First-principles data

## platinum boride (Pt$_2$B) [P6$_3$/mmc], ε$_{biax}$ = +2.25% in the (0001) plane
r2SCAN results
unit-cell edge length a: 2.992 Å
length of lattice vector c: 10.14 Å
theoretical density: 16.93 g/cm³
average nearest-neighbor distance ⟨d$_{NN}$⟩: 2.198 Å
shortest B–neighbor distance in the first coordination shell: 2.198 Å
longest B bond length in the first coordination shell: 2.198 Å

## PbGe$_3$Si [Imm2], -1.5% strain applied along the [010] axis
r2SCAN+SOC results
near-Fermi-level density of states (DOS, window half-width ≈ 0.2 eV): 0.068 states/eV per atom

## cadmium tin selenide (Cd$_4$SnSe$_5$) [I4/mmm], -1% strain applied along the [110] axis
r2SCAN results
near-Fermi-level density of states (DOS, window half-width ≈ 0.2 eV): 0.138 states/eV per atom
total energy per atom referenced to zero strain: 0.600 meV/atom
uniaxial stress σ (positive in tension): -0.910 GPa

## scandium vanadium silicide (ScVSi) [P4/nmm]
r2SCAN+D3(BJ) results
near-Fermi-level density of states (DOS, window half-width ≈ 0.4 eV): 0.619 states/eV per atom
degree of spin polarisation around E$_F$: 8.23 %
maximum spin magnetic moment on a single atom: 0.222 μB